DFT results

Formula	Space group	System	lab value	Functional	Remark	Result
Mn6Ga2N	No. 123	(001) facet	-	RPBE	relaxed again to a volume 10% smaller than its try's	RPBE adsorption energy of H -0.23 eV; RPBE adsorption energy of N -0.28 eV; RPBE adsorption energy of H relative to that of N 0.05 eV
Hf2ZrN	No. 15	-	-	r2SCAN meta-GGA	-	average volume per atom 18 Å3/atom
In7OsV8O32	C2/m	-	-	HSE06 hybrid DFT	the magnetic order is undecided	magnetic moment per atom 0.0 μ_B/atom
Cu2GaBSe4	No. 82	-	-	r²SCAN+rVV10	-	crystal density 5.70 g cm⁻³; formation energy with respect to competing phases 30 meV atom⁻¹; atomization energy per atom 3.90 eV/atom
Ni7Pt	Fm-3m	(110) surface	-	r2SCAN meta-GGA	-	γ_surf 2.4 J m-2
ordered Hg0.25Zn0.75Se	No. 215	-	-	HSE06 hybrid DFT	-	calculated E_gap 1.6 eV
CuAlSnS4	Imma	-	-	a learned potential, on slabs that it relaxed and DFT didn't	-	area-weighted surface energy of the Wulff shape (MLIP-relaxed slabs, no DFT relaxation) 0.70 J m-2; fractional contribution of the dominant facet family to the Wulff surface area, using MLFF-relaxed rather than DFT-relaxed slabs 24 %; equilibrium crystal shape (ECS) flatness (slabs relaxed by ML potential, not DFT) 1.016; Wulff shape elongation (MLIP-relaxed slabs, no DFT relaxation) 1; sphericity of the equilibrium crystal shape from slabs relaxed with a machine-learning potential rather than DFT 0.93
Ba3Ti2O7	No. 42	-	-	HSE06 hybrid DFT	-	calculated E_gap 3.9 eV
La4PdCu3	No. 25	(001) facet	-	DFT (PBEsol)	-	γ_surf 0.8 J m-2
GdNi5	No. 191	(20-21) facet	-	r2SCAN meta-GGA	-	electron work function 3.9 eV
Ir3Ge4	Pnma	(011) surface	-	r2SCAN meta-GGA	-	electron work function 4.8 eV
ScCo2Ga	Fm-3m	-	saturation moment per atom = 0.125 μB (at 4.2 or 5 K)	r2SCAN meta-GGA	-	magnetic moment per atom 0.0 μ_B/atom
Pd3Cu3Ga2	No. 115	-	-	r2SCAN meta-GGA	-	average volume per atom 13 Å3/atom
cubic spinel CdCr2O4	-	-	density = 5.79 g/cm³ (cubic, 290 K)	r2SCAN meta-GGA	-	crystal density 5.84 g cm⁻³; formation energy with respect to competing phases -34 meV atom⁻¹; atomization energy per atom 4.89 eV/atom
Sr4HfO6	R-3c	-	-	r2SCAN meta-GGA	-	G-modulus 52 GPa; tensile modulus 132 GPa
CdZn4Se4S	No. 44	Ag_Cd defect	-	r²SCAN, against HSE06's band edges	-	defect acceptor level above the valence band edge 0.62 eV; distance of the deepest charge transition level from the closer band edge 0.62 eV
SrSbSe2F	No. 129	Co_i defect	-	the study of a defect (r²SCAN+rVV10, against HSE06's band edges)	-	defect formation energy E_f (E_F at midgap, most favorable chemical potentials) 0.18 eV; interstitial E_f at E_F = E_g/2 (elemental chemical potential) -0.23 eV
Y4InN3	P63/mmc	-	-	r2SCAN meta-GGA	-	formation enthalpy -1.6 eV/atom
HfMnSi	No. 62	(201) facet	-	r2SCAN meta-GGA	-	γ_surf 2.4 J m-2
antifluorite Na2O	-	-	-	RPA on RPBE's orbitals, for r²SCAN's lowest face	-	surface formation energy calculated within the random-phase approximation (RPA) 0.41 J m-2
FeSb3C8N8H20F24	No. 1	-	-	HSE06+D3	-	calculated direct band gap 3.94 eV; crystal density 2.54 g cm⁻³; formation energy with respect to competing phases 228 meV atom⁻¹
Rb2LiYI6	Fm-3m	(111) surface	-	r2SCAN meta-GGA	-	γ_surf 0.1 J m-2
Pd6B	No. 15	(101) facet	-	RPBE	on (101), next to Pd	DFT-RPBE O2 dissociation barrier relative to the adsorbed molecule 0.25 eV; DFT-RPBE energy of side-by-side O2 dissociation products -1.28 eV
LaAl3Ge3	No. 148	(11-23) facet	-	r2SCAN meta-GGA	-	γ_surf 0.7 J m-2
MgAl10O16	No. 160	-	-	r²SCAN+rVV10	-	average volume per atom 9 Å3/atom
hexagonal ReB2	-	(20-21) facet	-	r2SCAN meta-GGA	-	γ_surf 3.7 J m-2
Zr3N	No. 167	dilute Ti impurity	-	r2SCAN meta-GGA	-	dilute heat of solution of Ti 0.23 eV; solution energy of Ti referenced to its chemical potential at saturation 0.38 eV; ΔV_rel(Ti) -5.0 Å3
Sr8Hg8OS15	No. 1	-	-	HSEsol	-	calculated E_gap 3.2 eV
BN	No. 42	-	-	r²SCAN+rVV10	-	magnetic moment per atom 0.0 μ_B/atom
GdMg2Au	No. 63	-	-	r2SCAN meta-GGA	-	crystal density 7.25 g cm⁻³; formation energy with respect to competing phases 4 meV atom⁻¹; atomization energy per atom 3.24 eV/atom; density of states at the Fermi level 0.58 per eV per atom
Ag2CdGeS4	No. 33	-	band gap = 2.32 eV (orthorhombic, Pna2_1)	DD-r²SCANH with spin-orbit coupling	-	calculated E_gap 2.3 eV
CuCd2GaTe4	No. 82	-	-	r²SCAN+rVV10	-	formation energy of the most stable exchange antisite pair 0.21 eV